- a (100) superlattice of rutile TiO2 and GeO2, 3 and 1 cation planes in turn, stress-free: GGA-PBEsol (remark: not checked against measurements) energy relative to 0.75 rutile TiO2 + 0.25 rutile GeO2 2.9 meV per formula unit
- TiO$_2$/GeO$_2$ superlattice (rutile phase, (110) stacking), 3 and 1 cation planes in turn, stress-free: LDA (remark: not checked against measurements) energy relative to 0.75 rutile TiO2 + 0.25 rutile GeO2 18.5 meV per formula unit